First-principles data

ωB97X run on zinc-blende GaAs finished: calculated energy band gap = 5.47 eV [experiment: band gap = 1.42 eV (sphalerite, 298 K)]
PBEsol run on GaAl3N2P2 (#156), biaxially strained by +3% in the (0001) plane finished: calculated energy band gap = 0.00 eV